Simulation summary

Compound & Symmetry & Functional & Bulk modulus K [GPa] \\
\hline
copper zinc oxide Cu$_{2}$ZnO$_{4}$ & I4$_{1}$/amd, no. 141 & r2SCAN+U & 99 \\
As$_{2}$TeSe$_{2}$ & C2/m, no. 12 & r2SCAN meta-GGA & 18 \\
HfTi2N3 & Immm & r2SCAN meta-GGA & 280 \\
Y3P2Se & P-3m1 & r2SCAN meta-GGA & 87 \\
TiFeCoSi & F-43m & r2SCAN meta-GGA & 210 \\
Sc4RhIn & F-43m & DFT (PBEsol) & 81 \\
scandium titanium nitride Sc$_{2}$Ti$_{2}$N$_{3}$ & R$\bar{3}$m, no. 166 & r2SCAN meta-GGA & 200 \\
Ti$_{2}$V(PO$_{4}$)$_{3}$ & R$\bar{3}$c, no. 167 & r2SCAN+U & 144 \\
scandium titanium antimonide ScTiSb & I4/mmm, no. 139 & r2SCAN+rVV10 & 95 \\
radium bismuth oxide Ra$_{4}$Bi$_{2}$O & I4mm, no. 107 & r2SCAN+rVV10 & 31 \\
NiAsSe & P2$_{1}$3, no. 198 & r2SCAN+rVV10 & 115 \\
Cu6As4S9 & P1 & r2SCAN+rVV10 & 69 \\
Rb$_{2}$DyP$_{5}$O$_{15}$ & Cc, no. 9 & r2SCAN meta-GGA & 63 \\
Cs$_{3}$BP$_{2}$ & C2/c, no. 15 & r2SCAN meta-GGA & 16 \\
calcium-ferrite-type CaGa2O4 & Pnma & r2SCAN+rVV10 & 195 \\
intermetallic CoGa$_{4}$ & R$\bar{3}$m, no. 166 & r2SCAN meta-GGA & 78 \\
intermetallic Ti$_{4}$CoAg & P4/mmm, no. 123 & r2SCAN meta-GGA & 130 \\
calcium iridium phosphide CaIr$_{2}$P$_{2}$ & P3$_{2}$21, no. 154 & r2SCAN meta-GGA & 149 \\
rhombohedral Y$_{2}$Fe$_{17}$ & R$\bar{3}$m, no. 166 & r2SCAN meta-GGA & 136 \\
bismuth scandium sulfide BiScS$_{3}$ & R3c, no. 161 & r2SCAN meta-GGA & 63 \\
lanthanum palladium selenide LaPd$_{3}$Se$_{4}$ & Pm$\bar{3}$n, no. 223 & r2SCAN+rVV10 & 96 \\
barium manganese oxide BaMn$_{2}$O$_{4}$ & P2$_{1}$/c, no. 14 & r2SCAN+U & 90 \\
lithium copper germanide LiCu$_{2}$Ge & Fm$\bar{3}$m, no. 225 & DFT (PBEsol) & 105 \\
scandium platinum germanide ScPtGe & Pnma, no. 62 & r2SCAN+rVV10 & 152 \\